Simulation summary

r2SCAN meta-GGA run on polar orthorhombic (Pca21) Hf0.5Zr0.5O2 with Mg on 3.12% of the cation sites and W on 3.12% of the cation sites, stress-free, one quasi-random Hf15Zr15MgWO64 cell finished: tr(ε^S)/3 (static, relative) = 24.5, clamped static relative permittivity along a (long axis) = 21.0, ε_22^S (static) = 26.4, ε_33^S (static, polar axis c) = 26.1
ωB97M(2)//PBE0-D3(BJ) run on gas-phase reaction WOCl4(NCMe) → WOCl4 + MeCN, NCMe: acetonitrile (remark: this method missed its lab check) finished: bond dissociation enthalpy (BDE) at 298 K = 67.6 kJ/mol
r2SCAN+rVV10 run on MoO2Cl2 adsorbed on Ge(100)-(2×1) with one OH and one H per dimer, all OH on the same side of the row, molecular adsorption, coverage 0.78 nm⁻² (remark: not checked against measurements) finished: adsorption energy (negative if bound) = -1.18 eV
PBEsol + Boltzmann transport with a constant relaxation time run on hexagonal CuBaSb (P63/mmc, No. 194), DFT-r2SCAN optimised crystal structure (remark: the same calculation in r2SCAN missed its lab check on Hall coefficients for a constant mean free path; without dispersion, so weakly bound layers or chains may lie too far apart; it has a gap, or nearly one, in some functional, so may be no metal; the mean Hall coefficient's sign depends on the scattering that is assumed; so anisotropic that a polycrystal's value can lie far from the mean) finished: weak-field ordinary Hall coefficient at 295 K with the magnetic field along the a axis = 48.2 ×10⁻¹⁰ m³/C, normal Hall coefficient at 295 K in a weak magnetic field parallel to c (negative for n-type conduction) = 238 ×10⁻¹⁰ m³/C, ordinary Hall effect (OHE) coefficient averaged over orientations at 295 K (weak field, negative for electrons) = 111 ×10⁻¹⁰ m³/C
harmonic transition-state theory on r2SCAN+rVV10//rev-vdW-DF2 run on reaction Ru(dmpd)* → Ru(CH3C(CH)CHC(CH2)CH3)* + H* on Ru(10-15), dmpd: 2,4-dimethylpentadienyl (remark: the same calculation in rev-vdW-DF2 missed its lab check on barriers) finished: log10 of the forward rate constant in s⁻¹ at 200 °C = 5.1, log10 of the forward rate constant in s⁻¹ at 300 °C = 6.5, log10 of the forward rate constant in s⁻¹ at 400 °C = 7.5, log10(k_rev/s⁻¹) at 300 °C, per site at unit coverages = 0.2
RPBE//rev-vdW-DF2 run on the reaction CNH2* → NH2* + C* on Si-terminated HfSi(210) (axes b < c < a) (remark: not checked against measurements; the surface itself rearranges) finished: ΔE_rxn (species adsorbed separately) = 0.51 eV
ωB97M-V//ωB97X-D3(BJ) run on gaseous NbS⁻, triplet, anion of: niobium monosulfide (remark: a ground state's spin is unsure; spin-contaminated) finished: electronic energy difference E(quintet) − E(triplet) = 0.31 eV
r2SCAN on HSE06 geometries run on 4H-silicon carbide, O–N complex (O_i–N_i), 4H polytype, charge 0, spin 1/2, about Cs symmetry, nucleus: N with 1 C at 1.35 Å and 2 Si at 1.72 to 1.83 Å, part of the defect and with the most spin (remark: this charge is never the stable one; in a test radical the isotropic part was over 25% off the all-electron value) finished: ¹⁴N isotropic hyperfine coupling constant = 20.1 MHz, nitrogen-14 anisotropic hyperfine parameter (A∥ − a)/2 = 18.5 MHz
r2SCAN meta-GGA run on amorphous In-Ga-Zn-O (In:Ga:Zn = 3:1:2), O atom (bonded to 2 Ga and 1 Zn; 2.32 Å from the defect) at interstitial H (charge -1; as a hydroxyl; nearest metals In at 2.7 Å, In at 2.8 Å, In at 2.8 Å, Ga at 2.9 Å and Zn at 3.3 Å) (remark: not checked against measurements; a learned potential made the glass; it may ionize in a larger cell; metals trap two of the electrons, and in HSE06 such forms are almost never as stable as charge +1; without the cell's charged background, about 0.2 eV higher per unit of positive charge; with the core hole its sign may differ) finished: O 1s binding energy shift in the initial-state approximation, relative to the O mean in the pristine film = 0.16 eV, initial-state ΔBE(O 1s) vs. the same atom without the defect = 0.24 eV
B2GP-PLYP-D3(BJ)//ωB97X-D3(BJ) run on SbHBr + H⁻ channel of DEA to gaseous SbH2Br (remark: not checked against measurements) finished: thermodynamic threshold energy at 0 K = 2.08 eV
HSE06+D3(BJ) run on O vacancy in the near-interface region of amorphous HfO2 on a single WSe2 layer, z = 4.2 Å into a-HfO2 (z = 0 at interface 2), bonding neighbors: 3 Hf (remark: one site in one model; a metastable level; not converged with the cell's size; this method missed its lab check) finished: ε(+1/0) − E_VBM (monolayer WSe2) = 1.38 eV, transition level below conduction band of monolayer WSe2 (+1/0) = 0.37 eV, +1/0 CTL referenced to the VBM of amorphous HfO2 = 3.68 eV, E_C − E_t (+1/0, a-HfO2) = 1.87 eV
HSE06 hybrid DFT run on free-standing monolayer 1T-PtSe2 (remark: such values missed their lab check) finished: valence band maximum vs. vacuum = -6.13 eV
r2SCAN meta-GGA run on β-Ga2O3 (C2/m) with S on 2.78% of the O sites (1.6×10²¹ cm⁻³), periodic array of neutral dopants, site beside 3 Ga (1 of them tetrahedral), at the undoped r2SCAN lattice, no spin-orbit coupling (remark: not checked against measurements; the valence band edge is ill-defined) finished: calculated ⟨E⟩ − E_v of the impurity band in the bandgap = 0.33 eV, calculated in-gap impurity band minimum (energy above the VBM) = 0.15 eV, calculated upper edge of the dopant-induced band in the gap with respect to the valence-band maximum = 0.46 eV, occupied fraction of the impurity-derived gap states = 100 %, S character of the in-gap impurity band = 31 %, proportion of the impurity-induced gap states on the sulfur atom's nearest neighbours = 7 %
r2SCAN molecular dynamics run on α-cristobalite SiO2(101) with 4.9 single silanols per nm², recoil ejection of O from the surface, 12.07 eV O recoil perpendicular to and away from the surface, site 1.50 Å below the outermost atom, 2 O–Si surface bonds, cell area 1.63 nm², 0 K, one run finished: peak pull-back force F_max(O) = 7.78 eV/Å, oxygen height increase Δh at peak force = 0.98 Å, polar emission angle as the O comes clear of the surface = 36 degrees, surface-parallel component of the O kinetic energy at escape = 0.17 eV, kinetic energy of the substrate when O clears the surface = 2.41 eV, max atomic displacement (slab atoms, at the time of O escape) = 0.83 Å
LAK run on orthorhombic Au7Rb3 (Cmmm, No. 65), at the r2SCAN equilibrium geometry, lattice constants ordered a < c < b finished: v_F (Fermi-surface average) = 8.25 ×10⁵ m/s
r2SCAN+rVV10 run on CH3 adsorbed at the bare (100) face of cubic TaN, distorted, molecular adsorption, coverage 0.65 nm⁻² (remark: the thin slab distorts; the surface is metastable, as it has a lower form) finished: Bader net charge on the adsorbed molecule or its fragments = -0.52 e, work function change upon adsorption = 0.18 eV, absolute Hirshfeld spin moment of the adsorbate = 0.00 Bohr magnetons
ωB97M-V/SMD//B3LYP-D4 run on intermediate in the aqueous cleavage of the Si-N bond of SiH(OH)2-NHSiH3 (a cluster model of silicon nitride) by HF with H3O⁺, 3 further explicit waters, etchant at 1 mol/L, its parts already together, associative path; at this point: adduct finished: Si–N(leaving group) Wiberg bond index = 0.40, intrinsic atomic orbital (IAO) charge on the Si center = 1.67 e, IAO charge on the leaving N = -0.94 e, Wiberg bond order of the new Si–F bond = 0.52
r2SCAN molecular dynamics run on bare rutile SnO2(110), recoil ejection of O from the surface, 6.169 eV O recoil perpendicular to and away from the surface, outermost site, 2 O–Sn surface bonds, cell area 1.29 nm², 0 K, one run finished: peak pull-back force F_max(O) = 5.26 eV/Å, oxygen height increase Δh at peak force = 0.71 Å, polar emission angle as the O comes clear of the surface = 0 degrees, surface-parallel component of the O kinetic energy at escape = 0.00 eV, kinetic energy of the substrate when O clears the surface = 0.43 eV, max atomic displacement (slab atoms, at the time of O escape) = 0.20 Å
r2SCAN-D4/SMD//B3LYP-D4 run on HF2⁻-mediated Ge–Si bond breaking with NH4⁺ participation in the SiGe model compound Ge(SiH3)(OH)2-SiH3 in water, explicit solvation by 3 extra waters, 1 molar etchant in preassociated form, associative channel (remark: this method missed its lab check; ωB97M-V's barriers for Ge and SiGe are far above those from measured etch rates) finished: activation free energy at 25 °C (largest rise from the reactants or any earlier minimum) = 127.8 kJ/mol, lg(k/s⁻¹) per bond from Eyring theory at 25 °C and c(preassociated etchant) = 1 mol/L = -9.6
rev-vdW-DF2 run on CH3CHCH adsorbate on Al3Ti(110), Al-terminated finished: d_min(C–Al), adsorbate C to surface Al = 1.99 Å, d_min(C–Ti), adsorbate C to surface Ti = 2.40 Å, d_min(H–Ti), adsorbate H to surface Ti = 2.05 Å, longest C-H bond length in the adsorbate = 1.14 Å, maximum C-C bond length within the adsorbate = 1.50 Å
harmonic transition-state theory on rev-vdW-DF2 run on H2(ads) → 2 H(ads) on Co(0001) (remark: this method missed its lab check on barriers; a stray imaginary mode, so a lower structure may lie near; it probably has a faster way to split; DFT didn't follow the whole path) finished: log10 of the forward rate constant in s⁻¹ at 200 °C = 11.4, log10 of the forward rate constant in s⁻¹ at 300 °C = 12.0, log10 of the forward rate constant in s⁻¹ at 400 °C = 12.4, log10(k_rev/s⁻¹) at 300 °C, per site at unit coverages = 5.8, log10 of the fraction of gas-phase collisions with the surface that lead to reaction at 300 °C = -0.3
RPBE-D3//r2SCAN+rVV10 run on SiMe3(NMe2) adsorbed on hydroxylated monoclinic HfO2(-111), with 2.3 terminal OH and 2.3 bridging OH per nm², coverage 0.76 per nm², intact (remark: not checked against measurements) finished: adsorption energy (negative if bound) = -1.08 eV
r2SCAN+rVV10 run on tetragonal (P42/nmc) Hf0.5Zr0.5O2 with La on 6.25% of the cation sites and P on 6.25% of the cation sites, stress-free, one quasi-random Hf14Zr14La2P2O64 cell (remark: the tetragonal cell is distorted, and is tetragonal only on average) finished: mean q_B(La) = 2.17 e, mean q_B(Hf) = 2.73 e, mean q_B(Zr) = 2.69 e, mean q_B(P) = 3.87 e, mean q_B(O) = -1.38 e
CCSD(T)//ωB97X-D3(BJ) run on gas-phase electron-impact dissociative ionization PbO + e⁻ → Pb⁺ + O + 2e⁻ (remark: not checked against measurements; some of this molecule's thresholds have a large triples correction) finished: thermodynamic threshold energy at 0 K = 11.18 eV